Calculated properties

Formula & Space group & System & Theory & Remark & Result \\
\hline
interstitial N at the coincidence interface of B20 CoSi(001) with two sheets of graphene & - & one solute atom per 0.77 nm², matched at 4:15 surface cells, rotated by 15°, graphene strained by 0.8% and -3% & RPBE+D4 & the same calculation in r2SCAN missed its lab check; an idealized interface, with no sites tried inside the graphene; the interface was relaxed in a higher electronic state; the host has moments that may be an artifact & Rice-Wang change in work of separation per solute atom, solute on the CoSi fracture surface (negative if embrittling) -0.06 eV \\
GaN(10-10) slab with a single H adsorbed on every top-layer N and a single NH2 on every top-layer Ga & - & band of the rock of NH2 bonded to Ga (the lower in wavenumber of 2 such; one mode per cell) at the reacting site after the step N-H* + HfCl4 → N-HfCl3* + HCl, 1.0 nm² cell & PBEsol & the product may have lower forms & ω_harm 785 1/cm \\
ordered Hf0.5Zr0.5O2 & Pc & F-Mg pair (FO–MgHf), polar orthorhombic phase, Hf and Zr in alternate (001) planes, charge 0, spin 1/2, on the O site with 1 Hf and 2 Zr at a mean 2.11 Å, about C1 symmetry, nucleus: Zr with 7 O at 2.01 to 2.27 Å, 2.27 Å from the atom with the most spin & r2SCAN on HSE06 geometries & this charge is never the stable one; the isotropic part lacks core polarization; in a test radical the isotropic part was over 25% off the all-electron value & ⁹¹Zr anisotropic hyperfine coupling constant b (A∥ = a + 2b) 0.30 MHz \\
hydroxylated bixbyite In2O3(111), with 3.4 bridging OH per nm² & - & band of the In-O stretch of O bonded to In and Mo (mixed with the Mo-Cl stretch of Cl bonded to Mo; one mode per cell) at the reacting site after the step O-H* + MoO2Cl2 → O-MoO2Cl* + HCl, 1.8 nm² cell & rev-vdW-DF2 & not checked against measurements; the product may have lower forms & integrated IR absorption intensity per cell, polarised along the surface normal 5.6 km/mol \\
indium gallium oxide (amorphous, 1 In per 1 Ga) & - & O atom (bonded to 2 In and 1 Ga; 3.61 Å from the defect) at an O vacancy (charge +2; the missing O was bonded to 1 In and 2 Ga; nearest metals Ga at 2.2 Å, Ga at 2.3 Å, In at 2.5 Å, Ga at 2.8 Å and Ga at 3.6 Å) & HSE06 on r2SCAN geometries & such values missed their lab check; a learned potential made the glass & ¹⁷O quadrupolar coupling constant C_Q 4.12 MHz \\
initially bare Ru(10-10), after adsorbing 8.7 H per nm² & - & removal of one surface atom as Ru(g), 0.92 nm² cell & rev-vdW-DF2//r2SCAN+rVV10 & not checked against measurements; an upper bound; its electronic state is in doubt; r2SCAN+rVV10's magnetism here may be an artefact & removal energy at the easiest site found, with any ligands taken from the surface 8.40 eV \\
OSG (SiCOH) with one methyl group per Si atom (modeled as Si22C22O33H66) & - & reaction Si-CH3 + H2S → Si-SH + CH4 of one molecule with one Si-CH3 bond, at one 1.84 Å bond picked as typical, with the attacked Si bonded to O at 1.62, O at 1.63, O at 1.63 and C at 1.84 Å, and the leaving C to 3 H and 1 Si at angles of 111°, 111° and 111° to the bond & transition-state theory on r2SCAN+rVV10 & not checked against measurements; the glass is a bond-switching model; no tunnelling or back reaction & log10 of the attempt frequency in s⁻¹ at 900 °C, including the zero-point energy factor 12.1 \\
reaction Si3H8* → SiH3SiHSiH3* + H* on Ru/Si-terminated CsCl-type RuSi(110) with 3.1 PF3 per nm² preadsorbed & - & 0.97 nm² cell & harmonic transition-state theory on RPBE//rev-vdW-DF2 & an adsorbate has partly split; it may split as it lands & log10(k1/s⁻¹), forward step, T = 200 °C 8.6; log10(k1/s⁻¹), forward step, T = 300 °C 9.3; log10(k1/s⁻¹), forward step, T = 400 °C 9.9 \\
SiH3N(CH3)2 adsorbate on the Co/Si-terminated CoSi(100) surface carrying 1.9 C2H5C5H4 per nm² & - & 1.56 nm² cell & RPBE//rev-vdW-DF2 & the same calculation in rev-vdW-DF2 missed its lab check on clean surfaces; an adsorbed state may be short-lived; it may split as it lands & adsorption energy (negative values indicate binding) -0.04 eV \\
Al diffusion along the coherent interface of Cu(111) with two sheets of h-BN & - & matched at 1:1 surface cells, rotated by 0°, BN strained by 0.7% and 0.7% & rev-vdW-DF2 & the same calculation in r2SCAN missed its lab check; an idealized interface & diffusion activation energy along [-101], including any defect formation 1.49 eV; diffusion activation energy along [1-21], including any defect formation 1.49 eV; activation energy difference relative to bulk diffusion, along the easiest direction -0.28 eV; Qgb,min − Q_bulk + E_seg -0.36 eV \\
OH⁻-mediated Si–N bond breaking in the Si(OH)3-NHSiH3 cluster model of silicon nitride in water & - & 1 further explicit water, etchant at 1 mol/L, associative path & PBE0-D3(BJ)/SMD//B3LYP-D4 & this method missed its lab check; with so few waters the barrier may be far off; ωB97M-V's Si-N barriers are far below those from measured etch rates & activation free energy at 25 °C (largest rise from the reactants or any earlier minimum) 54.6 kJ/mol; log10 k (Eyring, per bond, k in s⁻¹, 25 °C, 1 M etchant) 3.2 \\
4H-SiC & - & Be incorporated on the C sublattice (BeC), 4H polytype, charge -2, on the C site with 4 Si at 1.89 Å, atom: Be with 4 Si at 1.95 Å, part of the defect & PBEsol ΔSCF on r2SCAN geometries & such values missed their lab check, which had only other elements; metastable, as the same atoms form a lower defect & Be 1s core-level binding energy shift relative to substitutional Be on the Si site in charge state -2 -3.71 eV \\
vapor-phase conversion of NbI5 to Nb(N(CH3)2)I4 by protonolysis with HN(CH3)2 (byproduct HI) & - & - & ωB97M-V//ωB97X-D3(BJ) & - & Eckart κ(T) for the highest transition state at T = 100 °C 1.5; Eckart κ(T) for the highest transition state at T = 200 °C 1.3; Eckart κ(T) for the highest transition state at T = 300 °C 1.2; Eckart κ(T) for the highest transition state at T = 400 °C 1.2 \\
the aqueous cleavage of the Si-N bond of Si(NH2)(OH)2-NHSiH3 (a cluster model of silicon nitride) by F⁻ with NH4⁺ & - & 3 further explicit waters, etchant at 1 mol/L, its parts already together, associative path & r2SCAN-D4/SMD//B3LYP-D4 & this method missed its lab check; the change with temperature is unreliable; probably overstates the barrier, as another protonated group would leave first; ωB97M-V's Si-N barriers are far below those from measured etch rates & base-10 logarithm of the per-bond Eyring rate in s⁻¹ at 80 °C and a pre-associated etchant concentration of 1 mol L⁻¹ 5.0 \\
wurtzite AlN & P63mc & Hf on Al's site next to Hf on Al's site, charge -1, spin 1/2, about Cs symmetry, nucleus: Al with 4 N at 1.86 to 1.90 Å, 3.14 Å from the atom with the most spin, mean of 2 alike & DD-PBE0 on HSE06 geometries & the isotropic part lacks core polarization & isotropic component of the aluminum-27 hyperfine interaction 10.8 MHz; ²⁷Al anisotropic hyperfine constant b (A∥ = a + 2b) 0.17 MHz \\
H-covered Ge(111) with one adatom bound to each topmost Ge & - & etch step (*Ge)GeH3 + HCl(g) → *GeH + GeH3Cl(g) (HCl breaking the last Ge-Ge back bond), 1.25 nm² cell & transition-state theory on RPBE//r2SCAN+rVV10 & r2SCAN+rVV10 missed its lab check on barriers & log10 reaction rate (s⁻¹ per free site, from gas, 1 Torr, 25 °C) -28.1; log10 reaction rate (s⁻¹ per free site, from gas, 1 Torr, 250 °C) -15.1; log10 reaction rate (s⁻¹ per free site, from gas, 1 Torr, 600 °C) -8.0 \\